compound & system & method & remark & log₁₀ of the uptake-rate ratio of TiN(100) to SiO$_{2}$ at 150 °C & log₁₀ of the uptake-rate ratio of TiN(100) to SiO$_{2}$ at 250 °C \\
\hline
bare TiN(100) surface versus an amorphous SiO$_{2}$ surface with 4.1 OH per nm² & initial uptake of isopropoxodimethylaluminium with no inhibitor, partial pressure of the precursor: 10 Pa & transition-state theory on rev-vdW-DF2//r2SCAN+rVV10 (no better than guessing on published processes) & this method missed its lab check on sticking probabilities; first steps on ideal surfaces, not a film's selectivity; one patch of a glass that a learned potential made; the reference surface relaxed to a lower form; the slab has a lower form; this approach missed its lab check on selectivity; uptake on SiO2 may be too high; uptake on TiN(100) may be too high & 0.0 & 0.0 \\